| crystal | case | method | remark | result |
|---|---|---|---|---|
| amorphous gallium-zinc oxide (1:2 Ga:Zn) | O atom (neighbours Ga at 1.83 Å (which has 4 O), Ga at 1.84 Å (4 O), Zn at 1.97 Å (4 O)), pristine structure from quench run 2, 1 eV line broadening, absolute energy scale set by the measured peak of ZnO | r2SCAN with a full core hole | such values missed their lab check; a learned potential made the glass | onset energy of the oxygen K-edge NEXAFS spectrum at the 0.25 Mb level 532.74 eV; centre of gravity of the oxygen K-edge X-ray absorption spectrum over 528–548 eV 538.95 eV; 1st peak energy in O K-XANES (of 3 peaks) 535.5 eV; E_peak (O K-edge XAS, 2nd of 3 peaks) 537.2 eV; O K-edge absorption peak energy (3rd of 3 peaks) 544.8 eV |
| orthorhombic Hf0.5Zr0.5O2(100) on amorphous SiO2 | O atom (bonded to 2 Si at 1.69 to 1.73 Å, 1 Zr at 2.47 Å and 1 Hf at 2.82 Å; 2.5 Å from the defect's centre; 0.3 Å into the amorphous SiO2 from the interface) at an O vacancy (charge +2; 0.4 Å into the orthorhombic Hf0.5Zr0.5O2 from the interface) in a stack | HSE06 ΔSCF | atoms' shifts narrowly missed their lab check; one small model of the interface; the alloy is an ordered stand-in; includes this model's interface dipole | oxygen 1s binding-energy shift relative to the mean line inside defect-free orthorhombic Hf0.5Zr0.5O2 2.93 eV |
| Fe 6-mer on Si(111) with a complete CH3 termination of one CH3 on every top Si atom | putative global minimum, unreacted with the surface | PBEsol | the same calculation in r2SCAN+rVV10 missed its lab check; may include a change of the surface itself; an atom lies within the surface; the lowest form lies wholly beneath the top layer; rests on an intact structure that is metastable against reacting with the surface; its magnetic state differs between methods | average adatom–adatom binding energy per atom of the cluster, isolated-adatom reference (positive = attractive) 0.79 eV; detachment energy of one atom to an isolated adatom 1.48 eV; formation energy per metal atom (reference: bulk metal) 0.52 eV; E_b = (E_slab + n E_atom − E_cluster/slab)/n 5.13 eV; fragmentation energy into adsorbed clusters of 4 and 2 atoms 2.46 eV; fragmentation energy into adsorbed clusters of 3 and 3 atoms 2.87 eV |
| amorphous Ga-Zn oxide (Ga:Zn = 1:1) | O atom (of a hydroxyl; neighbours Zn at 1.92 Å (which has 4 O), Zn at 2.11 Å (4 O), Zn at 2.21 Å (4 O); H at 0.976 Å; 0.98 Å from the defect) at interstitial H (charge +1; as a hydroxyl; nearest metals Zn at 2.4 Å, Zn at 2.4 Å, Zn at 2.4 Å, Zn at 2.7 Å and Ga at 2.7 Å), 1 eV broadening, energy scale calibrated to ZnO's measured peak | r2SCAN with half a core hole | such values missed their lab check; a learned potential made the glass | onset energy of the oxygen K-edge NEXAFS spectrum at the 0.25 Mb level 533.73 eV; centre of gravity of the oxygen K-edge X-ray absorption spectrum over 528–548 eV 539.96 eV; 1st peak energy in O K-XANES (of 2 peaks) 536.7 eV; E_peak (O K-edge XAS, 2nd of 2 peaks) 538.8 eV |
| oxidative addition Pt(CH3)2(CO)(g) + H2O(g) → PtH(CH3)2(OH)(CO)(g) | - | ωB97X-D3(BJ) | - | Pt partial charge in the first reactant (Hirshfeld scheme) 0.26 e; O–H interatomic distance for the bond undergoing reaction in the second reactant 0.96 angstrom; Mayer bond order (MBO) of the reactive O–H bond in the second reactant 1.00; Hirshfeld charge at the O center of the second reactant -0.33 e |
| reaction Al(CH3)(Cp)* → Al(CH3)* + (Cp)* on Al-terminated NiAl(100) | - | rev-vdW-DF2 | this method missed its lab check; an adsorbate's ring lies on the surface, and has nearly left its metal; no saddle, as the path falls straight to the products | maximum energy along the proposed reaction path, relative to the adsorbed reactant 0.07 eV |
| As DB with one Al, one Ga and one In back bond near the Al2O3/As-terminated In0.5Ga0.5As(001) interface | 1.1 Å into the In0.5Ga0.5As from interface 1, the upper As-terminated (001) face of In0.5Ga0.5As against Al2O3, total charge 0, reaction: As-H + H′2 → As-H′ + HH′ | RPBE | one path at one site in one model; an end point may not be fully relaxed; more than one step, with one saddle converged; not checked against measurements | energy of the transition state with respect to a lone neutral passivated site and a free H2 molecule 1.47 eV |
| HfO2/SiO2/Si0.75Ge0.25(001) (channel strained to Si) | Si atom (bonded to 1 O at 1.66 Å and 3 Si at 2.38 to 2.47 Å; 2.0 Å from the defect's centre; 0.4 Å into the Si0.75Ge0.25 from the Si0.75Ge0.25/SiO2 interface at the channel's upper face) at an O vacancy with added F (charge -1; 0.6 Å into the amorphous SiO2 from the Si0.75Ge0.25/SiO2 interface at the channel's upper face) in a stack | HSE06 ΔSCF | atoms' shifts narrowly missed their lab check; one small model of the interface; the alloy is an ordered stand-in; the frozen core made Si's shifts 12% too large in test molecules | Si 2p core-level shift relative to the same atom in the defect-free structure -1.23 eV |
| amorphous InGaZnO4 with 6.9 OH per nm² | gain peak (mostly the Si-H stretch of SiH3 bonded to O; the highest in wavenumber of 3 such) in the infrared difference spectrum (after less before, reacting groups only, field normal to the surface, 20 cm-1 line width) of the step O-H* + SiH3(NiPr2) → O-SiH3* + HNiPr2, 1.2 nm² cell | r2SCAN+rVV10 | such values missed their lab check in r2SCAN+rVV10; one small patch, and a learned potential made the glass; the product may have lower forms | vibrational frequency in the harmonic approximation 2231 cm⁻¹ |
| α-cristobalite SiO2 (101) with silanol number α_OH = 4.9 nm⁻² (single silanols) | Hf atom (in C2H7Cl2HfN2; bonded to 2 N and 2 Cl, and to 2 O of the surface) of the adsorbed product of the step O-HfCl3* + Me2NNH2 → O-HfCl2(NHNMe2)* + HCl (earlier: HfCl4 binds at O-H and loses Cl as HCl), θ = 0.61 nm⁻² | PBEsol ΔSCF on r2SCAN+rVV10 geometries | its lab check passed, but had no case like this; its calibration, in a metal, may not carry over; the product may have lower forms; less sure for a transition metal in a compound | Hf 4f7/2 BE (vs. E_vac of the adsorbate-free surface, one-point calibration to experiment) 21.96 eV |
| hydroxylated α-Al2O3(1-102) (4.1 terminal OH/nm², 4.1 bridging OH/nm²) | surface Al atom (bonded to 5 O, and to O of the adsorbate; 1.6 Å below the adsorbate-free surface's top heavy atom) beside intact adsorbed acetylacetone (enol), θ = 0.82 nm⁻² | HSE06 ΔSCF on r2SCAN+rVV10 geometries | at best metastable, as a reacted form is lower | Al 2p3/2 core-level shift with respect to the substrate line 0.13 eV |
| 0.25 ML O(hcp)/Ru(0001)-(2×2) | C atom (in C2H6In; bonded to 3 H and In; one of 2 alike) of the adsorbed product of the step InMe3 → InMe2* + Me*, θ = 0.99 nm⁻² | PBEsol ΔSCF on r2SCAN+rVV10 geometries | its lab check passed, but had no case like this; the product may have lower forms | C 1s core-level binding energy (CLBE, Fermi-level reference, aligned to one measured peak) 284.37 eV |